Simulation summary

| formula | space group | system | functional | remark | result | measured |
|---|---|---|---|---|---|---|
| Ga<sub>2</sub>S<sub>2</sub>Te | I4<sub>1</sub>md, #109 | uniaxial strain ∥ [100]: -0.5% | LAK | - | hole eff. mass (directional harmonic avg.) 1.680 mₑ | - |
| Ag<sub>2</sub>SiSe<sub>2</sub>S | Cmc2<sub>1</sub>, #36 | - | r2SCAN | - | hole eff. mass (directional harmonic avg.) 0.916 mₑ | - |
| CSe2 | P42/mnm | at 3 GPa | HISS | doubtful | hole eff. mass (directional harmonic avg.) 0.522 mₑ | - |
| ZnAt<sub>2</sub> | I-42d, #122 | - | r2SCAN | - | hole eff. mass (directional harmonic avg.) 0.518 mₑ; VRH shear modulus G 6.11 GPa; E<sub>Hill</sub> 15.02 GPa; elastic modulus C<sub>11</sub> 14.98 GPa; elastic modulus C<sub>12</sub> 2.18 GPa | - |
| C5H4Br2OS2 | C2/c | - | rVV10 | - | hole eff. mass (directional harmonic avg.) 0.997 mₑ | - |
| 1T-HfSe<sub>2</sub> | - | uniaxial strain ∥ [0001]: +3% | vdW-DF2 | - | hole eff. mass (directional harmonic avg.) 0.283 mₑ; energy difference ΔE with respect to the unstrained lattice 1.838 meV atom⁻¹; longitudinal stress in uniaxial tension (+) or compression (−) 0.675 GPa | - |
| AlPGeS | P3m1 | - | LDA (VWN) | - | hole eff. mass (directional harmonic avg.) 0.461 mₑ | - |
| HfCa<sub>2</sub>S<sub>4</sub> | Pbam, #55 | - | r2SCAN | - | hole eff. mass (directional harmonic avg.) 0.710 mₑ; VRH shear modulus G 33.93 GPa; E<sub>Hill</sub> 86.56 GPa; polycrystalline Poisson's ratio ν (Hill average) 0.276; aggregate compressional wave velocity V<sub>P</sub> 5.196 km/s | - |
| Ca<sub>4</sub>Cs<sub>4</sub>AsPSb<sub>2</sub> | Ama2, #40 | - | r2SCAN | doubtful | hole eff. mass (directional harmonic avg.) 3.702 mₑ | - |
| SnZnCdO<sub>4</sub> | Pmma, #51 | uniaxial strain ∥ [001]: -3% | r2SCAN | doubtful | hole eff. mass (directional harmonic avg.) 3.274 mₑ | - |
| bronze-phase TiO<sub>2</sub> | - | +2.25% shear deformation between [001] and [010] | r2SCAN | doubtful | hole eff. mass (directional harmonic avg.) 3.784 mₑ | unstrained TiO2 (anatase, I41/amd): hole mass 0.8 m_e |
| Al<sub>2</sub>CuAgS<sub>4</sub> | I-42m, #121 | at a pressure of 20 GPa | SOGGA | - | hole eff. mass (directional harmonic avg.) 0.517 mₑ | - |
| PbBa<sub>4</sub>Br<sub>10</sub> | I4/m, #87 | - | GAM | doubtful | hole eff. mass (directional harmonic avg.) 1.133 mₑ | - |
| Ga<sub>2</sub>BPAs<sub>2</sub> | Imm2, #44 | (001)-plane biaxial strain: +2% | r2SCAN | - | hole eff. mass (directional harmonic avg.) 0.182 mₑ; energy difference ΔE with respect to the unstrained lattice 7.724 meV atom⁻¹; mean biaxial stress (tension positive) 3.250 GPa | - |
| ScAgSe<sub>2</sub> | Ama2, #40 | - | PBEsol | - | hole eff. mass (directional harmonic avg.) 0.607 mₑ | - |
| C16H24B2P2 | P-1 | - | HSE06+D3(BJ) | doubtful | hole eff. mass (directional harmonic avg.) 2.219 mₑ | - |
| Nb2Rh2InSb | I-42d | - | LDA | doubtful: the gap is so narrow that the bands may be inverted | hole eff. mass (directional harmonic avg.) 0.228 mₑ | - |
| C<sub>4</sub>H<sub>6</sub>N<sub>2</sub>S<sub>2</sub>Sn | Pmmn, #59 | at a pressure of 3 GPa | HSE06+D3 | doubtful | hole eff. mass (directional harmonic avg.) 2.425 mₑ | - |
| GaInS<sub>3</sub> | R3m, #160 | - | BEEF-vdW | - | hole eff. mass (directional harmonic avg.) 0.778 mₑ | - |
| Ca<sub>2</sub>Sr<sub>2</sub>SiGe | Imma, #74 | (001)-plane biaxial strain: +1.5% | r2SCAN | - | hole eff. mass (directional harmonic avg.) 0.489 mₑ; energy difference ΔE with respect to the unstrained lattice 1.918 meV atom⁻¹; mean biaxial stress (tension positive) 0.689 GPa | - |
| Na<sub>2</sub>Sb<sub>2</sub>SeS<sub>3</sub> | C2/m, #12 | - | r2SCAN | - | hole eff. mass (directional harmonic avg.) 1.023 mₑ; ΔE vs. Pm order -1.529 meV atom⁻¹ | - |
| SnHf<sub>4</sub>S<sub>9</sub>Se | P3m1, #156 | at a pressure of 2 GPa | TASK | - | hole eff. mass (directional harmonic avg.) 0.362 mₑ | - |
| C4H5N2O3P | P21/c | at 4 GPa | rVV10 | doubtful | hole eff. mass (directional harmonic avg.) 2.469 mₑ | - |
| Ti<sub>3</sub>SnPb<sub>2</sub>O<sub>9</sub> | P4/mmm, #123 | at a pressure of 2 GPa | r2SCAN | - | hole eff. mass (directional harmonic avg.) 0.469 mₑ | - |